Computed values

The neutral rubidium vacancy (12-fold site) in tetragonal rubidium nickel oxide Rb3NiO2 (space group P4_12_12) (24-atom cell, chemical potentials of the pure elements) was studied in HSE06 (remark: doubtful: it includes the strain energy of another functional's geometry), where its formation energy equals 0.7 eV.
Within PBEsol, the neutral nitrogen vacancy (site 1 of 4) in monoclinic Sn3Si3N8 (space group C2) (28-atom cell, chemical potentials of the pure elements) is found to have a formation energy of 2.0 eV.
The neutral germanium vacancy (next to 2 Ge and 2 Si) in triclinic Si3Ge2Sn (space group P1) (48-atom cell, chemical potentials of the pure elements) was studied in PBEsol (remark: doubtful: a label or description may not fit the structure that was computed), where its formation energy equals 0.9 eV.
Within r2SCAN, neutral aluminum on the arsenic site (next to 3 Al and 1 In) in rhombohedral InAlPAs (space group R3m) (32-atom cell, chemical potentials of the pure elements) (remark: doubtful) is found to have a formation energy of 3.4 eV.
The neutral oxygen vacancy (2-fold site) in orthorhombic barium lead hafnium oxide BaPbHf2O6 (space group Amm2) (30-atom cell, chemical potentials of the pure elements) was studied in r2SCAN, where its formation energy equals 5.6 eV.
The neutral palladium vacancy (site 2 of 5) in tetragonal Mn-Pd-Au compound MnPd12Au3 (space group P4/mmm) (32-atom cell, chemical potentials of the pure elements) was studied in r2SCAN+rVV10 (remark: doubtful: it includes the strain energy of another functional's geometry), where its formation energy equals 1.3 eV.
Within r2SCAN, neutral interstitial molybdenum in Mo6SnSe8 Chevrel phase (30-atom cell, chemical potentials of the pure elements) is found to have a formation energy of 1.2 eV.
Within r2SCAN, a neutral Ca vacancy (next to 7 Ag, 1 Bi and 6 Ca) in Ca4Ag3Bi (space group R-3m) (32-atom cell, from the pure elements) (remark: doubtful: it includes the strain energy of another functional's geometry) is found to have a formation energy of 1.6 eV.
Within GAM, the neutral ruthenium vacancy in cubic Mg-Nb-Ru-Ir compound MgNbRuIr (space group F-43m) (32-atom cell, chemical potentials of the pure elements) is found to have a formation energy of 3.2 eV.
Neutral gold on the nickel site in tetragonal Ni-Au-Zn compound NiAu2Zn (space group P4/mmm) (32-atom cell, chemical potentials of the pure elements) was studied in r2SCAN, where its formation energy equals 0.0 eV.
A neutral Al vacancy (site 2 of 3) in Y2Pd3AgAl4 (space group P-4m2) (30-atom cell, from the pure elements) was studied in HSE06 (remark: doubtful: it includes the strain energy of another functional's geometry), where its formation energy equals 2.0 eV.
Within WC, a neutral Br vacancy in Cs2PtCl2Br2 (space group Pmm2) (28-atom cell, from the pure elements) (remark: doubtful: it includes the strain energy of another functional's geometry) is found to have a formation energy of 2.9 eV.
Within LDA, a neutral Sn-on-Ge antisite (site 10 of 10) in SnGe5 (space group Cm) (36-atom cell, Ge-rich) (remark: doubtful: it includes the strain energy of another functional's geometry) is found to have a formation energy of -0.3 eV.
A neutral P interstitial in Al3PAs2 (space group I-4m2) (30-atom cell, from the pure elements) was studied in HSE06 (remark: doubtful: it includes the strain energy of another functional's geometry), where its formation energy equals 3.6 eV.
Neutral vanadium on the iridium site in tetragonal Ti-V-Ir compound TiV2Ir (space group P4_2/mmc) (32-atom cell, chemical potentials of the pure elements) was studied in PBEsol, where its formation energy equals 2.3 eV.
Neutral gold on the copper site in hexagonal Ba-Au-Cu compound BaAuCu (space group P-6m2) (24-atom cell, chemical potentials of the pure elements) was studied in PBEsol, where its formation energy equals -0.9 eV.
Within PBEsol, neutral carbon on the nitrogen site in rhombohedral Ti4NbC3N2 (space group R-3m) (40-atom cell, chemical potentials of the pure elements) is found to have a formation energy of 2.0 eV.
Neutral interstitial silicon in orthorhombic barium silicide BaSi6 (space group Cmcm) (supercell of 28 atoms, under silicon-rich conditions) was studied in PET-OMat-S (machine-learned potential), where its formation energy equals 1.9 eV.
The neutral chromium vacancy in tetragonal chromium platinum phosphide CrPt5P (space group P4/mmm) (28-atom cell, chemical potentials of the pure elements) was studied in PBEsol, where its formation energy equals 1.4 eV.
Within MACE-MPA-0 (machine-learned potential), a neutral O vacancy (next to 2 Ca and 3 In) in CaIn2O4 (space group Cmcm) (28-atom cell, from the pure elements) is found to have a formation energy of 4.8 eV.
Within r2SCAN, the neutral indium vacancy in cubic V-Pt-In compound V6PtIn (space group Pm-3) (32-atom cell, chemical potentials of the pure elements) is found to have a formation energy of 2.8 eV.
Within optB88-vdW, the neutral tellurium vacancy (site 2 of 2) in monoclinic Pt4SSe5Te2 (space group Pm) (24-atom cell, chemical potentials of the pure elements) (remark: doubtful: it includes the strain energy of another functional's geometry) is found to have a formation energy of 1.9 eV.
Within HSE06, a neutral Se vacancy in HgCr2Se4 (space group Fd-3m) (28-atom cell, from the pure elements) (remark: doubtful: it includes the strain energy of another functional's geometry) is found to have a formation energy of 2.1 eV.
Within PBEsol, the neutral tellurium vacancy (next to 4 Tl and 2 Zr) in monoclinic thallium zirconium telluride Tl4ZrTe4 (space group C2/m) (27-atom cell, chemical potentials of the pure elements) is found to have a formation energy of 1.8 eV.